Simulation summary

We ran RPBE on a 6-atom Ru cluster on Pt(111) (unreacted with the surface) (remark: the same calculation in r2SCAN+rVV10 missed its lab check; its magnetic state differs between methods) and found that its energy of the heaped or upright form less the flat-lying form is 0.48 eV.
We ran PBE0-D3(BJ)/SMD//B3LYP-D4 on the aqueous cleavage of the Si-N bond of Si(NH2)3-NH2 (a cluster model of silicon nitride) by NH2OH (by its O) (3 further explicit waters, etchant at 1 mol/L, associative path) (remark: this method missed its lab check) and found that its Gibbs energy of the reactant complex relative to the separated reactants (25 °C) is 6.0 kJ/mol, its Gibbs energy of the first transition state relative to the separated reactants (Si-O forms, 25 °C) is 60.3 kJ/mol, its Gibbs energy of the intermediate relative to the separated reactants (adduct, 25 °C) is -1.8 kJ/mol, its Gibbs energy of the second transition state relative to the separated reactants (Si-N breaks, 25 °C) is 7.6 kJ/mol and its Gibbs energy of the product complex relative to the separated reactants (25 °C) is -41.0 kJ/mol.
We ran B2GP-PLYP-D3(BJ)//ωB97X-D3(BJ) on electron-impact cracking of WOBr gas to WBr⁺ + O + 2e⁻ (remark: not checked against measurements) and found that its thermochemical threshold energy at 0 K is 15.47 eV.
When the reaction OH* → O* + H* (decomposition of an adsorbed fragment; the group's H moves to a surface N atom that is three or more bonds from its site, and its O atom bonds to a surface Al atom that is two bonds from its site) at two bonded surface atoms (Al-OH and N-H) on otherwise clean AlN(11-20) (1.07 nm² cell) is calculated with HSE06-D3(BJ)//r2SCAN+rVV10 (remark: not checked against measurements), the reaction energy is 1.25 eV.
When ZnMe2 adsorbed on bare Mo(110) (coverage 0.89 per nm², intact) is calculated with rev-vdW-DF2 (remark: the same calculation in r2SCAN+rVV10 missed its lab check; at best metastable, as a reacted form is lower in r2SCAN+rVV10), the adsorption energy (negative if bound) is -1.33 eV.
When monoclinic AuAl (P2₁/m, #11) is calculated with PBEsol (remark: not checked against measurements), the Fermi surface area summed over both spins is 22.5 Å⁻², the mean Fermi velocity is 11.3 ×10⁵ m/s and the density of states at the Fermi level is 0.223 states/(eV atom).
We ran CCSD(T)//ωB97X-D3(BJ) on the gas-phase dissociation BHMeCl → BMeCl + H (remark: not checked against measurements) and found that its bond dissociation energy at 0 K is 4.43 eV.
We ran PBEsol on the Si-terminated fluorite NiSi2(111) / about 10 Å of melt-quenched TaN / Si-terminated fluorite NiSi2(111) junction (the lowest in energy of 3 small samples, listed from the bottom up, close-packed rows parallel, the two leads twinned) (remark: the same calculation in r2SCAN missed its lab check; a learned potential made the glass) and found that its rigid work of separation (at the weakest rigid cut) is 2.78 J/m², its relaxed work of separation (at the weakest rigid cut) is 2.49 J/m², its rigid work of separation (between the lower NiSi2 and the TaN) is 3.62 J/m² and its rigid work of separation (between the TaN and the upper NiSi2) is 3.34 J/m².
We ran TASK on r2SCAN geometries on In2O3 (Ia-3) with Sb on 3.12% of the In sites (9.5×10²⁰ cm⁻³) (periodic array of neutral dopants, site beside 6 O, at the undoped r2SCAN lattice, site symmetry -3, no spin-orbit coupling) (remark: not checked against measurements; another form is close in energy, and other methods may prefer it; its carriers just fill a band of the ordered array, and might be free in a random alloy) and found that its calculated gap between the doped cell's filled and empty bands (at the sampled k-points) is 0.013 eV.
We ran HISS on Sn_Hf-Vac_O in baddeleyite-type hafnium oxide (on the O site with 3 Hf neighbours at a mean 2.08 Å, net spin 0 μB at charge +2 and 1 μB at charge +1, in a metastable form at charge +1) (remark: one charge is never the lowest (negative U)) and found that its mass-weighted displacement ΔQ between the charge states (+2/+1) is 4.03 amu^½ Å and its largest displacement of an atom between the charge states (+2/+1) is 0.46 Å.
When aqueous [TiO(HPO4)(H2O)4] (distorted octahedral, singlet, ligand bound by 1 phosphoryl O, protonated at phosphoryl O; ligand, in any protonation state: phosphate) is calculated with B3LYP-D4/C-PCM with no outer waters, the highest harmonic wavenumber is 3821 cm-1.
When the Σ39 (752)[-111] symmetric tilt grain boundary in bcc Nb is calculated with PBEsol + Landauer transport (remark: the same calculation in r2SCAN missed its lab check), the specific resistance is 0.558 fΩ m², the mean electron reflection probability is 51.4 % and the Landauer conductance per area is 0.9203 ×10¹⁵ S/m².
When the reaction Cu(cyclo[CCH2CH2CHCHCH2CH2CH])(hfac)* → Cu(hfac)* + cyclo[CCH2CH2CHCHCH2CH2CH]* on Al-terminated θ-CuAl2(001) (hfac: hexafluoroacetylacetonate) is calculated with RPBE//rev-vdW-DF2 (remark: this method puts whole depositions too far uphill; the surface itself rearranges), the reaction energy (each species adsorbed separately) is -0.57 eV.
When the reaction Ta(CH3)2* → Ta(CH3)* + CH3* on Si-terminated TaSi2(10-12) is calculated with rev-vdW-DF2, the Ta-C distance in the transition state (breaking bond) is 2.26 Å, the magnitude of the transition state's imaginary frequency (rigid slab) is 39 cm-1, the net Bader charge on the adsorbate in the transition state is 0.49 e and the zero-point correction to the forward barrier is 0.00 eV.
When the reaction O-H* + Hf(MeCp)2Me2 → O-Hf(MeCp)2Me* + CH4 (Hf(MeCp)2Me2 = dimethylbis(methylcyclopentadienyl)hafnium) at a full inhibitor layer of acetic acid (bound by AcOH + OH* → C2H3O2* + H2O; 3.4 per nm²), less one molecule per cell, on amorphous SiO₂ with 4.1 OH/nm² (1.45 nm² cell) is calculated with r2SCAN+rVV10 (remark: an unconfirmed saddle; one patch of a glass that a learned potential made; the slab has a lower form), the reacting H-C distance at the transition state is 1.56 Å, the reacting Hf-O distance at the transition state is 2.47 Å, the reacting O-H distance at the transition state is 1.07 Å and the reacting Hf-C distance at the transition state is 2.47 Å.
When the gas-phase reaction MoCp(allyl)(CO)2 → MoCp(CO)2 + allyl is calculated with CCSD(T)//PBE0-D3(BJ) (remark: not checked against measurements; a ground state's spin is unsure; the program warned about an electronic state), the bond dissociation enthalpy at 298 K is 353.7 kJ/mol.